DFT results

[LDA on r2SCAN+rVV10 geometries] (111)-oriented polar orthorhombic Hf0.5Zr0.5O2 (space group Pca2_1) between short-circuited (0001)-oriented ruthenium electrodes, 6 cation planes thick, ordered alloy, hcp Ru strained to fit the film, abrupt single-domain model, polarization counted from cubic fluorite, with 1/2 O added and 1/2 H added for each outermost cation at its top interface, polarized away from the top interface (remark: the same calculation in HSE06 missed its lab check): electron barrier (interface that the polarization points away from) = 1.95 eV, electron barrier (interface that the polarization points toward) = 1.73 eV, hole barrier (interface that the polarization points away from) = 2.02 eV, hole barrier (interface that the polarization points toward) = 2.24 eV
[HSE06 band edges on the r2SCAN+rVV10 line-up] (001)-oriented polar orthorhombic ZrO2 (space group Pca2_1) between short-circuited (111)-oriented copper electrodes, film: 8 cation layers, single domain, electrodes: FCC Cu strained to film, interfaces: abrupt, polarization reference: cubic fluorite (remark: this method missed its lab check): electron barrier (interface that the polarization points away from) = 2.38 eV, electron barrier (interface that the polarization points toward) = 2.71 eV, hole barrier (interface that the polarization points away from) = 3.17 eV, hole barrier (interface that the polarization points toward) = 2.84 eV
[TASK on r2SCAN+rVV10 geometries] short-circuited NbN(111)/Al0.75Y0.25N(0001)/NbN(111) capacitor with a wurtzite film and Nb-terminated electrodes, film thickness 8 cation planes, less abundant cation ordered in zigzag chains, rock-salt-structured NbN strained in-plane to match the film, atomically sharp interfaces, single-domain state (remark: the same calculation in HSE06 missed its lab check; the electrode is strained by up to 7.4%; an electrode reconstructed): electron barrier (interface that the polarization points away from) = 1.53 eV, electron barrier (interface that the polarization points toward) = 1.84 eV, hole barrier (interface that the polarization points away from) = 2.77 eV, hole barrier (interface that the polarization points toward) = 2.46 eV
[r2SCAN+rVV10] short-circuited metal-ferroelectric-metal capacitor with (001)-oriented Pca21 Hf0.5Zr0.5O2 and TiN(110) electrodes, abrupt monodomain MFM stack, ordered alloy of 8 cation layers, rs-TiN strained to the ferroelectric's lattice, P with respect to cubic fluorite (remark: the same calculation in HSE06 missed its lab check): electron barrier (interface that the polarization points away from) = 1.84 eV, electron barrier (interface that the polarization points toward) = 0.71 eV, hole barrier (interface that the polarization points away from) = 2.74 eV, hole barrier (interface that the polarization points toward) = 3.87 eV
[PBEsol on r2SCAN+rVV10 geometries] a shorted capacitor of tetragonal (P4mm) PbTiO3 (001) between RuO2-ended SrRuO3(001) electrodes, 17 cation planes thick, ending in PbO, at -1% biaxial strain, cubic perovskite SrRuO3 strained to fit the film, abrupt single-domain model (remark: the same calculation in HSE06 missed its lab check; sensitive to spin; carriers spilled into the film in r2SCAN+rVV10, so barriers and fields reflect a pinned band edge, not the interface): electron barrier (interface that the polarization points away from) = 1.10 eV, electron barrier (interface that the polarization points toward) = -0.22 eV, hole barrier (interface that the polarization points away from) = 0.55 eV, hole barrier (interface that the polarization points toward) = 1.87 eV
[HSE06 band edges on the r2SCAN+rVV10 line-up] MFM capacitor of tetragonal (P4mm) KNbO3 (001) with its Rh-terminated RhAl(001) top and bottom electrodes shorted, 17-cation-layer film, NbO2 termination, CsCl-structured RhAl strained to the film lattice, abrupt monodomain model (remark: this method missed its lab check; the electrode is strained by up to 5.6%; sensitive to the k-mesh; carriers spilled into the film in r2SCAN+rVV10, so barriers and fields reflect a pinned band edge, not the interface): electron barrier (interface that the polarization points away from) = 0.14 eV, electron barrier (interface that the polarization points toward) = -0.23 eV, hole barrier (interface that the polarization points away from) = 2.77 eV, hole barrier (interface that the polarization points toward) = 3.13 eV
[PBEsol with a finer k-mesh on r2SCAN+rVV10 geometries] a shorted capacitor of polar (Pca21) ZrO2 (001) between Pd(111) electrodes, 8 cation planes thick, fcc Pd strained to fit the film, abrupt single-domain model, polarization counted from cubic fluorite (remark: the same calculation in HSE06 missed its lab check; the electrode is strained by up to 5.9%): electron barrier (interface that the polarization points away from) = 2.01 eV, electron barrier (interface that the polarization points toward) = 2.31 eV, hole barrier (interface that the polarization points away from) = 1.82 eV, hole barrier (interface that the polarization points toward) = 1.52 eV
[HSE06 band edges on the r2SCAN+rVV10 line-up] a shorted capacitor of polar (Pca21) HfO2 (001) between Al(111) electrodes, 8 cation planes thick, fcc Al strained to fit the film, abrupt single-domain model, polarization counted from cubic fluorite (remark: this method missed its lab check; the electrode is strained by up to 7.3%): electron barrier (interface that the polarization points away from) = 2.21 eV, electron barrier (interface that the polarization points toward) = 2.26 eV, hole barrier (interface that the polarization points away from) = 3.92 eV, hole barrier (interface that the polarization points toward) = 3.87 eV
[r2SCAN+rVV10] a shorted capacitor of wurtzite Al0.67Sc0.33N (0001) between Al(111) electrodes, 8 cation planes thick, ordered alloy with zigzag chains of the rarer cation, fcc Al strained to fit the film, abrupt single-domain model, with 1/3 F added for each outermost cation at its top interface, polarized toward the top interface (remark: the same calculation in HSE06 missed its lab check; an electrode reconstructed): electron barrier (interface that the polarization points away from) = 0.77 eV, electron barrier (interface that the polarization points toward) = 0.70 eV, hole barrier (interface that the polarization points away from) = 2.43 eV, hole barrier (interface that the polarization points toward) = 2.50 eV
[TASK on r2SCAN+rVV10 geometries] a shorted capacitor of polar (Pca21) Hf0.5Zr0.5O2 (001) between Ta(110) electrodes, 8 cation planes thick, ordered alloy, bcc Ta strained to fit the film, abrupt single-domain model, polarization counted from cubic fluorite (remark: the same calculation in HSE06 missed its lab check): electron barrier (interface that the polarization points away from) = 1.48 eV, electron barrier (interface that the polarization points toward) = 1.89 eV, hole barrier (interface that the polarization points away from) = 3.87 eV, hole barrier (interface that the polarization points toward) = 3.46 eV
[PBEsol with a finer k-mesh on r2SCAN+rVV10 geometries] short-circuited Rh(111)/HfO2(111)/Rh(111) capacitor with the film in the ferroelectric Pca2_1 phase, film: 6 cation layers, single domain, electrodes: FCC Rh strained to film, interfaces: abrupt, polarization reference: cubic fluorite (remark: the same calculation in HSE06 missed its lab check): electron barrier (interface that the polarization points away from) = 2.07 eV, electron barrier (interface that the polarization points toward) = 2.16 eV, hole barrier (interface that the polarization points away from) = 2.30 eV, hole barrier (interface that the polarization points toward) = 2.21 eV
[r2SCAN+rVV10] a shorted capacitor of wurtzite Al0.67Sc0.33N (0001) between Ti-ended TiN(111) electrodes, 8 cation planes thick, ordered alloy with zigzag chains of the rarer cation, rock-salt TiN strained to fit the film, abrupt single-domain model, with 1 N added for each outermost cation at its top interface, polarized away from the top interface (remark: the same calculation in HSE06 missed its lab check; the electrode is strained by up to 5.6%; an electrode reconstructed): electron barrier (interface that the polarization points away from) = 2.09 eV, electron barrier (interface that the polarization points toward) = 1.64 eV, hole barrier (interface that the polarization points away from) = 1.15 eV, hole barrier (interface that the polarization points toward) = 1.59 eV
[LDA on r2SCAN+rVV10 geometries] ferroelectric t-PbTiO3(001) (P4mm) between (001)-oriented platinum plates with no voltage across them, 17 cation planes thick, ending in PbO, fcc Pt strained to fit the film, abrupt single-domain model, with Sr in place of all the outermost cations at its top interface, polarized away from the top interface (remark: the same calculation in HSE06 missed its lab check): electron barrier (interface that the polarization points away from) = 1.27 eV, electron barrier (interface that the polarization points toward) = 0.65 eV, hole barrier (interface that the polarization points away from) = 0.35 eV, hole barrier (interface that the polarization points toward) = 0.97 eV
[HSE06 band edges on the r2SCAN+rVV10 line-up] (001)-oriented polar orthorhombic Hf0.5Zr0.5O2 (space group Pca2_1) between short-circuited (110)-oriented tungsten electrodes, 8 cation planes thick, ordered alloy, bcc W strained to fit the film, abrupt single-domain model, polarization counted from cubic fluorite, with 1 O removed for each outermost cation at its top interface, polarized toward the top interface (remark: this method missed its lab check): electron barrier (interface that the polarization points away from) = 1.80 eV, electron barrier (interface that the polarization points toward) = 0.90 eV, hole barrier (interface that the polarization points away from) = 3.94 eV, hole barrier (interface that the polarization points toward) = 4.84 eV
[HSE06 band edges on the r2SCAN+rVV10 line-up] wurtzite AlN(0001) capacitor with Ru(0001) electrodes under short-circuit boundary conditions, 8 cation planes thick, hcp Ru strained to fit the film, abrupt single-domain model (remark: this method missed its lab check; sensitive to the k-mesh): electron barrier (interface that the polarization points away from) = 3.13 eV, electron barrier (interface that the polarization points toward) = 3.28 eV, hole barrier (interface that the polarization points away from) = 2.54 eV, hole barrier (interface that the polarization points toward) = 2.39 eV
[HSE06 band edges on the r2SCAN+rVV10 line-up] tetragonal (P4mm) BaTiO3(001) sandwiched between SrO-terminated SrRuO3(001) electrodes under short-circuit conditions, 17-cation-layer film, TiO2 termination, biaxial epitaxial strain of -2.2%, SrRuO3 (cubic perovskite) strained to the film lattice, abrupt monodomain model (remark: this method missed its lab check; sensitive to spin; a band edge is near the Fermi level in r2SCAN+rVV10, so carriers may spill into the film): electron barrier (interface that the polarization points away from) = 1.80 eV, electron barrier (interface that the polarization points toward) = 0.52 eV, hole barrier (interface that the polarization points away from) = 1.60 eV, hole barrier (interface that the polarization points toward) = 2.88 eV
[PBEsol on r2SCAN+rVV10 geometries] a shorted capacitor of tetragonal (P4mm) BaTiO3 (001) between Fe(001) electrodes, 17 cation planes thick, ending in BaO, bcc Fe strained to fit the film, abrupt single-domain model (remark: the same calculation in HSE06 missed its lab check; sensitive to the k-mesh; carriers spilled into the film in r2SCAN+rVV10, so barriers and fields reflect a pinned band edge, not the interface): electron barrier (interface that the polarization points away from) = -0.22 eV, electron barrier (interface that the polarization points toward) = -0.24 eV, hole barrier (interface that the polarization points away from) = 2.03 eV, hole barrier (interface that the polarization points toward) = 2.04 eV
[r2SCAN+rVV10] ferroelectric t-BaTiO3(001) (P4mm) between (001)-oriented platinum plates with no voltage across them, 21 cation planes thick, ending in TiO2, fcc Pt strained to fit the film, abrupt single-domain model (remark: the same calculation in HSE06 missed its lab check; carriers spilled into the film in r2SCAN+rVV10, so barriers and fields reflect a pinned band edge, not the interface): electron barrier (interface that the polarization points away from) = 0.35 eV, electron barrier (interface that the polarization points toward) = -0.26 eV, hole barrier (interface that the polarization points away from) = 1.86 eV, hole barrier (interface that the polarization points toward) = 2.47 eV
[LDA on r2SCAN+rVV10 geometries] a shorted capacitor of polar (Pca21) ZrO2 (001) between SrO-ended SrVO3(001) electrodes, 8 cation planes thick, cubic perovskite SrVO3 strained to fit the film, abrupt single-domain model, polarization counted from cubic fluorite (remark: the same calculation in HSE06 missed its lab check; the electrode is strained by up to 6.3%; sensitive to spin): electron barrier (interface that the polarization points away from) = 1.33 eV, electron barrier (interface that the polarization points toward) = 1.55 eV, hole barrier (interface that the polarization points away from) = 2.46 eV, hole barrier (interface that the polarization points toward) = 2.24 eV
[r2SCAN+rVV10] (001)-oriented polar orthorhombic Hf0.5Zr0.5O2 (space group Pca2_1) between short-circuited (110)-oriented molybdenum electrodes, 8 cation planes thick, ordered alloy, bcc Mo strained to fit the film, abrupt single-domain model, polarization counted from cubic fluorite, with 1/6 O removed for each outermost cation at its top interface, polarized away from the top interface (remark: the same calculation in HSE06 missed its lab check): electron barrier (interface that the polarization points away from) = 1.69 eV, electron barrier (interface that the polarization points toward) = 1.43 eV, hole barrier (interface that the polarization points away from) = 2.92 eV, hole barrier (interface that the polarization points toward) = 3.18 eV
[PBEsol on r2SCAN+rVV10 geometries] a shorted capacitor of wurtzite AlN (0001) between O-ended RuO2(100) electrodes, 8 cation planes thick, rutile RuO2 strained to fit the film, single domain (remark: the same calculation in HSE06 missed its lab check; an electrode reconstructed; an interface reacted): electron barrier (interface that the polarization points away from) = 3.15 eV, electron barrier (interface that the polarization points toward) = 1.83 eV, hole barrier (interface that the polarization points away from) = 1.03 eV, hole barrier (interface that the polarization points toward) = 2.36 eV
[spin-polarized r2SCAN+rVV10 on geometries relaxed without spin] a shorted capacitor of wurtzite AlN (0001) between RuAl(110) electrodes, 8 cation planes thick, CsCl-type RuAl strained to fit the film, abrupt single-domain model (remark: the same calculation in HSE06 missed its lab check; the electrode is strained by up to 6.2%; an electrode reconstructed): electron barrier (interface that the polarization points away from) = 2.66 eV, electron barrier (interface that the polarization points toward) = 3.01 eV, hole barrier (interface that the polarization points away from) = 2.28 eV, hole barrier (interface that the polarization points toward) = 1.93 eV
[HSE06 band edges on the r2SCAN+rVV10 line-up] wurtzite Al0.75Sc0.25N(0001) sandwiched between short-circuited B-terminated ZrB2(0001) electrodes, 8-cation-layer monodomain film, minority cations ordered in zigzag chains, sharp interfaces, AlB2-structure ZrB2 electrodes strained to the film lattice (remark: this method missed its lab check): electron barrier (interface that the polarization points away from) = 2.04 eV, electron barrier (interface that the polarization points toward) = 3.22 eV, hole barrier (interface that the polarization points away from) = 3.18 eV, hole barrier (interface that the polarization points toward) = 1.99 eV
[LDA on r2SCAN+rVV10 geometries] a shorted capacitor of tetragonal (P4mm) PbTiO3 (001) between SrO-ended SrNbO3(001) electrodes, 17 cation planes thick, ending in TiO2, cubic perovskite SrNbO3 strained to fit the film, abrupt single-domain model (remark: the same calculation in HSE06 missed its lab check; sensitive to the k-mesh; carriers spilled into the film in r2SCAN+rVV10, so barriers and fields reflect a pinned band edge, not the interface): electron barrier (interface that the polarization points away from) = -0.03 eV, electron barrier (interface that the polarization points toward) = -0.58 eV, hole barrier (interface that the polarization points away from) = 1.54 eV, hole barrier (interface that the polarization points toward) = 2.08 eV
[r2SCAN+rVV10] tetragonal (P4mm) BaTiO3(001) sandwiched between VO2-terminated SrVO3(001) electrodes under short-circuit conditions, monodomain ferroelectric of 17 cation planes with BaO terminations, cubic-perovskite-type SrVO3 epitaxially strained to it, atomically sharp interfaces (remark: the same calculation in HSE06 missed its lab check; carriers spilled into the film in r2SCAN+rVV10, so barriers and fields reflect a pinned band edge, not the interface): electron barrier (interface that the polarization points away from) = 0.48 eV, electron barrier (interface that the polarization points toward) = -0.14 eV, hole barrier (interface that the polarization points away from) = 1.73 eV, hole barrier (interface that the polarization points toward) = 2.35 eV
[RPBE on r2SCAN+rVV10 geometries] WN/o-ZrO2/WN stack in short circuit ((001)-oriented Pca2_1 film, W-terminated (0001) electrodes), 8 cation layers, mismatch taken up by straining the NiAs-type WN, abrupt interfaces, no domain walls, P = 0 taken at cubic fluorite (remark: the same calculation in HSE06 missed its lab check; the electrode is strained by up to 6.8%): electron barrier (interface that the polarization points away from) = 1.74 eV, electron barrier (interface that the polarization points toward) = 1.73 eV, hole barrier (interface that the polarization points away from) = 2.23 eV, hole barrier (interface that the polarization points toward) = 2.24 eV
[r2SCAN+rVV10] short-circuited CoAl(001)/AlN(0001)/CoAl(001) capacitor with a wurtzite film and Co-terminated electrodes, 8 cation planes in the film, lattice mismatch taken up by straining the CsCl-type CoAl, sharp-interface monodomain model (remark: the same calculation in HSE06 missed its lab check): electron barrier (interface that the polarization points away from) = 3.12 eV, electron barrier (interface that the polarization points toward) = 2.50 eV, hole barrier (interface that the polarization points away from) = 1.79 eV, hole barrier (interface that the polarization points toward) = 2.41 eV
[PBEsol with a finer k-mesh on r2SCAN+rVV10 geometries] a shorted capacitor of tetragonal (P4mm) BaTiO3 (001) between Au(001) electrodes, 16 cation planes thick, ending in TiO2 below and BaO above, fcc Au strained to fit the film, abrupt single-domain model, polarized toward the top interface, reached by spontaneous reversal from the opposite polarity (remark: the same calculation in HSE06 missed its lab check; sensitive to the k-mesh; a band edge is near the Fermi level in r2SCAN+rVV10, so carriers may spill into the film): electron barrier (interface that the polarization points away from) = 0.24 eV, electron barrier (interface that the polarization points toward) = 0.43 eV, hole barrier (interface that the polarization points away from) = 1.59 eV, hole barrier (interface that the polarization points toward) = 1.40 eV
[TASK on r2SCAN+rVV10 geometries] short-circuited TiC(111)/AlN(0001)/TiC(111) capacitor with a wurtzite film and Ti-terminated electrodes, 8 cation layers thick, rock-salt TiC strained to match the film, abrupt interfaces, single domain (remark: the same calculation in HSE06 missed its lab check): electron barrier (interface that the polarization points away from) = 2.68 eV, electron barrier (interface that the polarization points toward) = 3.66 eV, hole barrier (interface that the polarization points away from) = 3.35 eV, hole barrier (interface that the polarization points toward) = 2.38 eV
[r2SCAN+rVV10] a shorted capacitor of wurtzite AlN (0001) between N-ended HfN(111) electrodes, 8 cation planes thick, rock-salt HfN strained to fit the film, abrupt single-domain model (remark: the same calculation in HSE06 missed its lab check): electron barrier (interface that the polarization points away from) = 1.04 eV, electron barrier (interface that the polarization points toward) = 2.69 eV, hole barrier (interface that the polarization points away from) = 3.92 eV, hole barrier (interface that the polarization points toward) = 2.27 eV
[RPBE on r2SCAN+rVV10 geometries] short-circuited Ni(111)/Hf0.5Zr0.5O2(111)/Ni(111) capacitor with the film in the ferroelectric Pca2_1 phase, monodomain ordered-alloy ferroelectric 6 cation layers thick, fcc Ni constrained to its in-plane lattice, abrupt interfaces, polarization with respect to Fm-3m fluorite (remark: the same calculation in HSE06 missed its lab check): electron barrier (interface that the polarization points away from) = 1.48 eV, electron barrier (interface that the polarization points toward) = 1.54 eV, hole barrier (interface that the polarization points away from) = 2.66 eV, hole barrier (interface that the polarization points toward) = 2.59 eV
[PBEsol on r2SCAN+rVV10 geometries] a shorted capacitor of tetragonal (P4mm) KNbO3 (001) between TiC(001) electrodes, 17 cation planes thick, ending in KO, rock-salt TiC strained to fit the film, abrupt single-domain model (remark: the same calculation in HSE06 missed its lab check; the electrode is strained by up to 8.1%; sensitive to the k-mesh; carriers spilled into the film in r2SCAN+rVV10, so barriers and fields reflect a pinned band edge, not the interface): electron barrier (interface that the polarization points away from) = 0.14 eV, electron barrier (interface that the polarization points toward) = -0.49 eV, hole barrier (interface that the polarization points away from) = 1.40 eV, hole barrier (interface that the polarization points toward) = 2.03 eV